Computed values

LiFeP2S6 (C2); r²SCAN+rVV10; shear modulus 19 GPa; Young's modulus 47 GPa
EuAsO4 (I41/amd); HSE06+D3; theoretical electronic band gap 3.73 eV
monoclinic YAlHfO₅ (C2/c, no. 15); GGA-PBE; mass density 5.97 g/cm^3; formation energy with respect to competing phases 72 meV per atom; cohesive energy (E_coh) 7.01 eV/atom
triclinic Li₇CuF₉ (P1, no. 1); r²SCAN (remark: the magnetic order is undecided); min(E_non-FM) − EFM 0.0 meV per magnetic atom
cubic cesium hexabromopalladate(IV); r²SCAN; mean atomic volume 34.7 Å³/atom
orthorhombic KNaV₂N₄ (Pmma, no. 51); r²SCAN+rVV10; E_f -0.93 eV/atom
trigonal GdAl₂Si₂C₄ (P-3m1, no. 164); r²SCAN; shear modulus 135 GPa; Young's modulus 326 GPa
TiMo (Pm-3m); GGA-PBE; E_f -0.03 eV/atom
cubic ZnBe₃Se₄ (P-43m, no. 215); r²SCAN+rVV10; net spin moment 0.00 μB/atom
cubic Cs₂MoO₄ (cesium molybdate) (Fd-3m, no. 227); HSE; theoretical minimum direct energy gap 5.30 eV
trigonal KFe₃SiO₇ (P3, no. 143), transition: Curie; r²SCAN+U fit to orders, Monte Carlo; Curie temperature from exchange parameters fitted to energies of magnetic configurations 481 K
tetragonal ScVCo₂Sb₂ (I-42d, no. 122); GGA-PBE; E_f -0.52 eV/atom
orthorhombic RbCo₂TeO₆ (Ama2, no. 40); HSE; theoretical electronic band gap 3.71 eV
orthorhombic TlMnRhSe₃ (Cmcm, no. 63); r²SCAN; theoretical minimum direct energy gap 0.10 eV
kotulskite (PdTe) (P63/mmc), compare: mixture; PBEsol against the same mixture; ΔE vs. competing-phase mixture (PBEsol) 2 meV per atom
CsAg2NbO4 (I-42m); HSE; net spin moment 0.00 μB/atom